DFT results

Q: What does DFT-r2SCAN give for Na₂MnCl₄ (#55)?
A: The ρ_calc is 2.56 g/cm3, the decomposition energy (negative if stable) is 6 meV per atom and the atomization energy per atom is 3.40 eV atom⁻¹.
In experiments on it, the density is 2.54 g/cm³ (Sr2PbO4 type, single crystal, X-ray density).

Q: What does DFT-PBE give for Mn₄Ni₃Pd₅ (#47)?
A: The ρ_calc is 9.36 g/cm3, the decomposition energy (negative if stable) is 51 meV per atom, the atomization energy per atom is 4.20 eV atom⁻¹ and the N(EF) is 0.79 per eV per atom.

Q: What does DFT-r2SCAN give for SrPbCu₂O₄ (#107)?
A: The ρ_calc is 7.44 g/cm3, the decomposition energy (negative if stable) is 80 meV per atom and the atomization energy per atom is 4.36 eV atom⁻¹.

Q: What does DFT-r2SCAN give for TcO₂ (#14)?
A: The ρ_calc is 6.67 g/cm3, the decomposition energy (negative if stable) is -381 meV per atom and the atomization energy per atom is 5.65 eV atom⁻¹.
As measured, it has a density of 6.9 g/cm³.

Task: estimate the DFT-PBE result for plumboselite (Pb3O2(SeO3)) (Cmc21).
Answer: ρ_calc 7.20 g/cm3, decomposition energy (negative if stable) -16 meV per atom and atomization energy per atom 4.08 eV atom⁻¹
In experiments on it, the density is 7.98 g/cm³ (orthorhombic, X-ray density).

Q: What does r2SCAN+rVV10 give for KAlSi₂S₆ (#1)?
A: The ρ_calc is 2.32 g/cm3, the decomposition energy (negative if stable) is -31 meV per atom and the atomization energy per atom is 4.37 eV atom⁻¹.

Task: estimate the DFT-r2SCAN result for NaAg₆O₈ (#225).
Answer: ρ_calc 5.61 g/cm3, decomposition energy (negative if stable) 62 meV per atom, atomization energy per atom 3.01 eV atom⁻¹ and N(EF) 0.48 per eV per atom

Task: estimate the r2SCAN+U result for Cr2OCl2 (C2/c).
Answer: ρ_calc 3.33 g/cm3 and decomposition energy (negative if stable) 74 meV per atom

Q: What does DFT-r2SCAN give for UAuBi₂ (#129)?
A: The ρ_calc is 13.21 g/cm3, the decomposition energy (negative if stable) is -24 meV per atom, the atomization energy per atom is 3.67 eV atom⁻¹ and the N(EF) is 0.47 per eV per atom.

Task: estimate the DFT-r2SCAN result for Li2AuCl (R-3m).
Answer: ρ_calc 5.82 g/cm3, decomposition energy (negative if stable) 178 meV per atom and atomization energy per atom 3.09 eV atom⁻¹

Task: estimate the r2SCAN+rVV10 result for PbHSBr (#12).
Answer: ρ_calc 5.68 g/cm3, decomposition energy (negative if stable) 6 meV per atom and atomization energy per atom 3.12 eV atom⁻¹

Q: What does DFT-r2SCAN give for Cs4Ni2O5 (C2/m)?
A: The ρ_calc is 4.55 g/cm3 and the atomization energy per atom is 3.66 eV atom⁻¹.

Q: What does r2SCAN+rVV10 give for BaBiO2Br (P4/mmm)?
A: The ρ_calc is 6.90 g/cm3, the decomposition energy (negative if stable) is 134 meV per atom and the atomization energy per atom is 4.45 eV atom⁻¹.

Task: estimate the DFT-PBE result for La₄Pt₅Bi (#47) (spin polarisation off).
Answer: ρ_calc 11.69 g/cm3, atomization energy per atom 5.75 eV atom⁻¹ and N(EF) 0.64 per eV per atom

Task: estimate the DFT-PBE result for SrRh₄Sn₂ (#140).
Answer: ρ_calc 8.80 g/cm3, decomposition energy (negative if stable) 32 meV per atom, atomization energy per atom 4.80 eV atom⁻¹ and N(EF) 1.05 per eV per atom

Task: estimate the r2SCAN+D4 result for B₄H₄S₆ (#1).
Answer: ρ_calc 1.52 g/cm3

Q: What does DFT-PBEsol give for Mn₂Pt₃(CN)₆ (#148)?
A: The ρ_calc is 6.36 g/cm3 and the N(EF) is 0.09 per eV per atom.

Q: What does r2SCAN+D4 give for GeBr4 (P21/c)?
A: The ρ_calc is 3.74 g/cm3 and the decomposition energy (negative if stable) is -165 meV per atom.

Q: What does DFT-r2SCAN give for MoMn₃B₄ (#25)?
A: The ρ_calc is 7.02 g/cm3, the decomposition energy (negative if stable) is 18 meV per atom, the atomization energy per atom is 5.48 eV atom⁻¹ and the N(EF) is 0.28 per eV per atom.

Task: estimate the r2SCAN+rVV10 result for KBS₂ (#167).
Answer: ρ_calc 1.97 g/cm3, decomposition energy (negative if stable) -43 meV per atom and atomization energy per atom 4.36 eV atom⁻¹

Task: estimate the DFT-PBEsol result for BaSrTe₄ (#97).
Answer: ρ_calc 5.75 g/cm3

Q: What does DFT-r2SCAN give for La₂MgAs₂ (#127)?
A: The ρ_calc is 5.74 g/cm3, the decomposition energy (negative if stable) is 139 meV per atom, the atomization energy per atom is 4.39 eV atom⁻¹ and the N(EF) is 0.13 per eV per atom.

Q: What does DFT-r2SCAN give for BaSrPI (#166)?
A: The ρ_calc is 4.21 g/cm3, the decomposition energy (negative if stable) is 8 meV per atom and the atomization energy per atom is 3.81 eV atom⁻¹.

Task: estimate the DFT-r2SCAN result for Gd2Al7 (Imma).
Answer: ρ_calc 4.84 g/cm3, decomposition energy (negative if stable) 22 meV per atom, atomization energy per atom 4.07 eV atom⁻¹ and N(EF) 0.28 per eV per atom

Q: What does DFT-r2SCAN give for Mn₂O₃ (#14)?
A: The ρ_calc is 4.94 g/cm3, the decomposition energy (negative if stable) is 58 meV per atom and the atomization energy per atom is 5.01 eV atom⁻¹.
In experiments on Mn2O3 (Ia-3), the cohesive energy is 2267.9 kJ/mol, or 4.701 eV per atom (enthalpy of atomisation at 298 K). In experiments on Mn2O3 (phase not stated), the density is 4.89 g/cm³ (298 K).

Q: What does rev-vdW-DF2 give for Ti₂N₂IBr (#25)?
A: The ρ_calc is 4.67 g/cm3 and the decomposition energy (negative if stable) is 16 meV per atom.

Q: What does DFT-r2SCAN give for BaSn₆ (#63)?
A: The ρ_calc is 5.88 g/cm3, the decomposition energy (negative if stable) is 67 meV per atom, the atomization energy per atom is 3.32 eV atom⁻¹ and the N(EF) is 0.29 per eV per atom.

Task: estimate the DFT-r2SCAN result for ThMgAg₂ (#225).
Answer: ρ_calc 8.60 g/cm3, decomposition energy (negative if stable) 11 meV per atom, atomization energy per atom 3.50 eV atom⁻¹ and N(EF) 0.47 per eV per atom

Task: estimate the DFT-r2SCAN result for Au₃Cd₃Sn₇ (#156).
Answer: ρ_calc 8.05 g/cm3, decomposition energy (negative if stable) 42 meV per atom, atomization energy per atom 2.89 eV atom⁻¹ and N(EF) 0.33 per eV per atom

Q: What does r2SCAN+U give for PdCrO₂ delafossite?
A: The ρ_calc is 7.03 g/cm3, the decomposition energy (negative if stable) is -18 meV per atom and the N(EF) is 0.13 per eV per atom.

Q: What does r2SCAN+rVV10 give for CsRb₄Br₅ (#12)?
A: The ρ_calc is 3.17 g/cm3, the decomposition energy (negative if stable) is 63 meV per atom and the atomization energy per atom is 3.09 eV atom⁻¹.

Task: estimate the r2SCAN+U result for Fe₇O₈ (#2).
Answer: ρ_calc 5.44 g/cm3 and decomposition energy (negative if stable) 73 meV per atom